| Formula | Space group | Case | Theory | Remark | Defect formation enthalpy ΔHf [eV] |
|---|---|---|---|---|---|
| LaGaTe3 | P3m1 | neutral Te self-interstitial, 35-atom cell, μi = μi(pure element) | PBE+D3(BJ) | - | 0.7 |
| ZnSnAsSb | R3m | neutral Sb vacancy, 28-atom cell, from the pure elements | SevenNet-l3i5 (machine-learned potential) | - | 0.5 |
| Sn3STe2 | P-3m1 | neutral Sn monovacancy (next to 3 S and 3 Te), 24-atom cell, μi = μi(pure element) | PET-OMat-S (machine-learned potential) | - | 0.5 |
| TiIrO4 | Cmmm | neutral O monovacancy (next to 2 Ir and 1 Ti), 24-atom cell, μi = μi(pure element) | LDA | doubtful: it includes the strain energy of another functional's geometry | 4.7 |